amorphous Ga-Zn-O with Ga:Zn = 1:2, O atom (bonded to 1 Ga and 2 Zn at 1.86 to 1.94 Å), defect-free, melt-quenched sample 7 / r2SCAN meta-GGA (remark: such values missed their lab check; a learned potential made the glass) / oxygen-17 quadrupolar coupling C_Q: 4.98 MHz / electric field gradient asymmetry parameter: 0.15
breaking of the Si-Ge bond in a cluster model of SiGe, SiH3-GeH3, on reaction with NH2O⁻ in the aqueous phase, 1 M etchant, 3 more waters treated explicitly, associative channel / ωB97M-V/C-PCM//B3LYP-D4 (remark: this method missed its lab check; ωB97M-V's barriers for Ge and SiGe are far above those from measured etch rates) / ΔG‡ at 25 °C (maximum rise in G from the reactants or any prior minimum): 43.4 kJ mol⁻¹ / lg(k/s⁻¹) per bond from Eyring theory at 25 °C and c(etchant) = 1 mol/L: 5.2
α-cristobalite SiO2(101) with 4.9 single silanols per nm², C atom (in a molecule with no bond to the surface; bonded to 3 H and Hf; one of 2 alike) of intact adsorbed HfCp2Me2, coverage 0.61 per nm² / r²SCAN ΔSCF on r²SCAN+rVV10 geometries (remark: not checked against measurements) / core-level C 1s binding-energy shift (relative to C bonded to 3 H and Hf in gaseous HfCp2Me2): -0.26 eV / initial-state part of the C 1s shift (relative to C bonded to 3 H and Hf in gaseous HfCp2Me2): 0.24 eV / final-state (screening) part of the C 1s shift (relative to C bonded to 3 H and Hf in gaseous HfCp2Me2): -0.50 eV
initially adsorbate-free p(2×2) buckled-dimer Si0.5Ge0.5(100), bearing 6.5 adsorbed HF per nm², cell area 1.23 nm² / r²SCAN+rVV10 (remark: a rebuilt layer, which a real surface needn't reach; one random arrangement of the alloy) / ⟨q_Bader⟩, added H, CN_Si = 1: -0.66 e / mean H-Si bond distance for added H coordinated to 1 Si: 1.486 Å
interstitial H near SiO2 on polar Al0.25Ga0.75N faces, z = 2.4 Å into the a-SiO2 from interface 2, Al0.25Ga0.75N N face (000-1) against amorphous SiO2, coordination 1 O (q = +1) and 1 Ga (q = -1) / HSE06 hybrid DFT (remark: one site in one model; its depth differs with its charge) / total spin magnetisation in charge state -1: 0.00 μ_B / length of the shortest bond formed by the H atom, with Ga, charge state -1: 1.535 Å / intrinsic atomic orbital charge, H atom, q = -1: -0.16 e
reaction CoCp2* + O* → Co(cyclo[CCHCHCHCH])(Cp)* + OH* on Co(0001) / harmonic transition-state theory on optB88-vdW//rev-vdW-DF2 (remark: the same calculation in rev-vdW-DF2 missed its lab check on barriers; an adsorbate's ring lies on the surface, and has nearly left its metal) / log10 of the reverse rate coefficient in s⁻¹ per surface site at 300 °C, for unit coverages of the reacting species: -4.7
borophosphosilicate glass with three B and two P to 14 Si (modelled as Si28B6P4O75), reaction P=O + H2 → P(H)-OH of one molecule with one P=O bond, at one 1.46 Å bond picked for a low transition state, with the attacked P bonded to O at 1.46, O at 1.55, O at 1.57 and O at 1.57 Å, and the double bond's O to 1 P / r²SCAN+rVV10 (remark: barely checked against measurements; the glass is a bond-switching model; probably about 0.2 eV too low, to judge by coupled cluster on molecules; the highest of 2 saddles; a higher saddle may lie on the way) / ETS (vs. free gas + empty glass): 1.47 eV / ETS − E(lowest state of the molecule beside the bond): 1.25 eV
CCHCHCHC* → CCHCCHC* + H* on Si-terminated TiSi(210) (b < c < a) / rev-vdW-DF2 (remark: not checked against measurements) / ΔE of reaction with adsorbates at infinite separation: 0.33 eV
bixbyite In2O3, complex formed by Mo incorporated on the In sublattice and Al incorporated on the In sublattice, charge +1, spin 1, on the In site with 6 O at a mean 2.18 Å and the In site with 6 O at a mean 2.19 Å, about C1 symmetry, nucleus: In with 6 O at 2.11 to 2.28 Å, 3.37 Å from the atom with the most spin / PBEsol on HSE06 geometries (remark: not a gapped ground state in this method) / e²Qq/h of ¹¹⁵In: -91.0 MHz / atomic spin population (Voronoi partitioning): 0.006 electrons
gaseous BCl2(NMe3), name: dichloro(trimethylamine)boron / binary-encounter-Bethe (BEB) theory on G0W0 levels//ωB97X-D3(BJ) (remark: not checked against measurements) / electron-impact total ionization cross section (TICS) at 8 eV: 0.300 Å² / electron-impact total ionization cross section (TICS) at 10 eV: 0.678 Å² / electron-impact total ionization cross section (TICS) at 12 eV: 1.44 Å² / electron-impact total ionization cross section (TICS) at 15 eV: 3.59 Å² / electron-impact total ionization cross section (TICS) at 20 eV: 8.14 Å² / electron-impact total ionization cross section (TICS) at 30 eV: 14.7 Å²
clean m-HfO2(-111), surface Hf atom (bonded to 6 O, and to S of the adsorbate; 1.3 Å below the adsorbate-free surface's top heavy atom) beside reacted MeSH (split into CH3S (on Hf) and H (on O)), surface concentration Γ = 0.76 nm⁻² / HSE06 ΔSCF on r²SCAN+rVV10 geometries (remark: its lab check passed, but had no case like this; its calibration, in a metal, may not carry over; other products may be lower; less sure for a transition metal in a compound) / EB(Hf 4f7/2) (adsorbate-free surface E_vac = 0, calibrated to one experimental line): 21.42 eV
GaAs, complex formed by N incorporated on the As sublattice and Cu incorporated on the Ga sublattice, most stable configuration of each charge state / DD-r²SCAN / min eig(Pij), elastic dipole tensor, q = -2, EF − E_VBM = 0 (positive for expansion): -16.0 eV / median eigenvalue of Pij for q = -2 and EF = Ev (positive = lattice expansion): -16.0 eV / maximum eigenvalue of the elastic dipole tensor Pij for q = -2 and EF = E_VBM (positive = expansive): -13.9 eV
MoBr4* on Si-terminated Mo3Si(110) precovered with 8.9 Si*/nm², A = 1.35 nm² / r²SCAN+rVV10//rev-vdW-DF2 (remark: the same calculation in rev-vdW-DF2 missed its lab check on clean surfaces; an adsorbed state may be short-lived) / binding energy to the surface (negative if bound): -2.61 eV
one B atom on defective freestanding ML 1H-WS2 (single S vacancy in the top plane) / RPBE-D3(0) on r²SCAN+rVV10 geometries (remark: barely checked against measurements) / E_ads at the preferred site (vs. isolated atom, > 0 if bound): 4.91 eV / ΔE vs a pristine-sheet adatom (deepest site): -2.88 eV
Rh(cyclo[C(CHCH3)CHCHCHCH])(chd)* dissociation on Rh(100) (forming Rh(chd)* + cyclo[C(CHCH3)CHCHCHCH]*), chd: 1,3-cyclohexadiene / harmonic transition-state theory on r²SCAN+rVV10//rev-vdW-DF2 (remark: the same calculation in rev-vdW-DF2 missed its lab check on barriers; the barrier may be far too high, as the path may not begin at the reactant's lowest pose; the path may not begin at the reactant's pose; DFT didn't follow the whole path) / log10 of the reverse rate coefficient in s⁻¹ per surface site at 300 °C, for unit coverages of the reacting species: 7.0
Mo(110) with no preadsorbed species, band of the symmetric C-H stretch of CH2 bonded to C and Ru (mixed with the antisymmetric C-H stretch of CH3 bonded to C; 2 modes per cell) at the reacting site after the step Ru(dmbd)(CO)3 → Ru(dmbd)(CO)2* + CO* (dmbd = 2,3-dimethylbutadiene), simulation cell of 1.1 nm² / r²SCAN+rVV10 (remark: such values missed their lab check in r2SCAN+rVV10; the product may have lower forms) / harmonic vibrational frequency (intensity-weighted average): 3109 cm^-1 / anharmonic vibrational frequency in the Morse approximation: 2982 cm^-1 / harmonic wavenumber ν̃ of the deuterated analogue (D instead of H): 2259 cm^-1
O vacancy decorated with a single H in a-In-Ga-Sn-Zn-O (In:Ga:Sn:Zn = 2:1:1:2), EF = EC, with ½O2 and ½H2 as reference states / HISS (remark: a learned potential made the glass; not checked against measurements) / standard deviation of the site-dependent formation energy for the charge state q = +1: 0.59 eV
Ge(100) 2×1 with both atoms of every dimer bearing one H, and Br in place of 3.1 H per nm², cell area 1.28 nm² / r²SCAN+rVV10 / ⟨q_Bader⟩ before modification, surface Ge sites taking up 1 added Br: 0.31 e / average Bader charge on surface Ge atoms with 1 added Br, after surface modification: 0.38 e / starting mean length of the surviving Ge–Ge back bonds at surface Ge to which 1 added Br will be bonded: 2.463 Å / post-modification average Ge–Ge back-bond distance (unbroken bonds) at surface Ge sites with 1 added Br: 2.469 Å
amorphous In-Ga-Zn oxide (In:Ga:Zn = 1:3:6), Zn atom (bonded to 4 O; 2.89 Å from the defect) at an O vacancy with one H 4.2 Å away (charge -1; as H on metal; the missing O was bonded to 1 Ga and 3 Zn; the metals nearest to the vacant site are Zn at 1.4 Å, Zn at 1.4 Å, Zn at 1.6 Å, Zn at 3.4 Å and Zn at 3.4 Å) / r2SCAN meta-GGA (remark: such values missed their lab check; a learned potential made the glass; metals trap two of the electrons, and in HSE06 such forms are almost never as stable as charge +1; the sign means little, as η is near 1) / ⁶⁷Zn quadrupolar coupling constant C_Q: 35.5 MHz / electric field gradient asymmetry parameter: 0.94
a-In–Ga–Zn–O with cation ratio In:Ga:Zn = 1:3:2, O atom (bonded to 1 In, 1 Ga and 1 Zn; 2.98 Å from the defect) at an O vacancy (charge +2; the missing O was bonded to 2 In and 1 Ga; nearest metals In at 2.2 Å, Ga at 2.8 Å, In at 3.0 Å, Zn at 3.2 Å and Ga at 3.3 Å) / HSE06 on r²SCAN geometries (remark: such values missed their lab check; a learned potential made the glass) / oxygen-17 quadrupolar coupling C_Q: 5.78 MHz
β-Si3N4(0001):F,NH (6.0 and 6.0 nm⁻²), C atom (bonded to 3 H and Al; one of 2 alike) of intact adsorbed AlMe2(OiPr), surface concentration Γ = 0.67 nm⁻² / HSE06 ΔSCF on r²SCAN+rVV10 geometries (remark: not checked against measurements; at best metastable, as a reacted form is lower) / chemical shift of the carbon 1s binding energy relative to carbon bound to 3 H and Al in dimethylaluminium isopropoxide vapour: -1.20 eV
reaction Ru(CH3)Cp(CO)2* → Ru(CH3)Cp(CO)* + CO* on Ru(0001) precovered with 7.5 CO per nm², A = 1.59 nm² / harmonic transition-state theory on rev-vdW-DF2 (remark: this method missed its lab check on clean surfaces' barriers; may be too fast, as any rise to the separated fragments isn't counted) / log10(kf/s⁻¹) at 200 °C: 9.0 / log10(kf/s⁻¹) at 300 °C: 9.8 / log10(kf/s⁻¹) at 400 °C: 10.2 / base-10 logarithm of the reaction probability per incident gas molecule at 300 °C, if not blocked by the layer: 0.0
wurtzite GaN [P63mc], Nb on Ga's site, charge +1, spin 1/2, about C1 symmetry, nucleus: Ga with 4 N at 1.94 to 1.97 Å, 3.29 Å from the atom with the most spin / PBEsol on HSE06 geometries / ⁶⁹Ga quadrupole coupling constant: 9.30 MHz / atomic spin population (Voronoi partitioning): 0.014 electrons
ZnO, complex formed by a vacant Zn site and N incorporated on the O sublattice, net magnetization 2 μB (q = -1), 1 μB (q = -2) / HISS (remark: one charge is never the lowest (negative U); such values missed their lab check) / vertical emission energy for recombination of a conduction band electron with the defect in charge state -1: 0.26 eV / optical ionization energy (vertical) for electron detrapping from charge -2: 2.40 eV / photon energy of vertical emission on hole capture at charge -2, if radiative: 1.06 eV / vertical photoionization energy for hole emission from charge state -1: 3.20 eV
amorphous In-Zn-O with In:Zn = 1:3, Zn atom (bonded to 5 O; 3.75 Å from the defect) at an O vacancy with one H 4.1 Å away (charge -1; as H on metal; the missing O was bonded to 1 In and 3 Zn; the metals nearest to the vacant site are In at 1.4 Å, Zn at 1.8 Å, Zn at 2.1 Å, Zn at 2.7 Å and Zn at 3.3 Å) / r2SCAN meta-GGA (remark: such values missed their lab check; a learned potential made the glass; it may ionize in a larger cell; metals trap two of the electrons, and in HSE06 such forms are almost never as stable as charge +1) / ⁶⁷Zn quadrupolar coupling constant C_Q: -12.2 MHz / electric field gradient asymmetry parameter: 0.64
alpha-quartz GeO2, Y incorporated on the Ge sublattice, charge +2, spin 3/2, about C1 symmetry, nucleus: Ge with 4 O at 1.74 to 1.79 Å, 1.79 Å from the atom with the most spin / DD-PBE0 on HSE06 geometries (remark: a lower, rearranged state exists; a state with opposed spins is lower; the ground state is unsure; the sign means little, as η is near 1) / ⁷³Ge quadrupolar coupling constant: 11.7 MHz
cubic Sc2O3, Rh incorporated on the Sc sublattice, substitutional site 8a, coordination number 6 with O ligands, mean bond length at the site 2.12 Å / G0W0 from r²SCAN + r²SCAN relaxation energies (remark: less sure for a partly filled d or f shell; the host's gap may be too narrow; not converged with the cell's size; not checked against measurements) / (+/0) CTL above the VBM: 1.99 eV / acceptor ionization energy (0/−): 4.38 eV
bare (111)-oriented platinum surface, ordered monolayer of the phosphonic acid C10H6F17O3P (R-PO(OH)2 → RPO3* + H2, R = 1H,1H,2H,2H-perfluorodecyl), 3 molecules/nm², 1 per cell / BEEF-vdW on rev-vdW-DF2 geometries (remark: this kind of calculation missed its lab check; such changes were mostly too negative) / change in work function after coating (Δφ): 0.79 eV
SiMe3Cl adsorbed on hydroxylated α-Al2O3(0001), with 5.1 terminal OH and 5.1 bridging OH per nm², molecular adsorption, coverage 0.73 nm⁻² / RPBE-D3//r²SCAN+rVV10 (remark: not checked against measurements; at best metastable, as a reacted form is lower in r2SCAN+rVV10) / ΔE_ads (negative means binding): -0.45 eV
ZnF2(101), reaction Zn* + F* + HCl(g) → ZnCl* + HF(g) at a top Zn atom (originally bonded to 5 F), 1.32 nm² cell / r²SCAN+rVV10 (remark: not checked against measurements) / ΔE_rxn for the ligand-uptake step: -0.40 eV
gas-phase ion-pair formation e⁻ + MgCl(NMe2) → MgCl⁻ + NMe2⁺ (rearranged) + e⁻ / r²SCAN-D4//ωB97X-D3(BJ) (remark: not checked against measurements) / thermochemical reaction threshold ΔE(0 K): 7.15 eV
polar orthorhombic (Pca21) ZrO2 with Lu on 6.25% of the cation sites and compensating vacancies on 1.56% of the O sites, (111) film, equibiaxial strain +2%, one SQS realization, cell contents Zr30Lu2O63 / r²SCAN+rVV10 / average bond length lav of Lu: 2.232 Å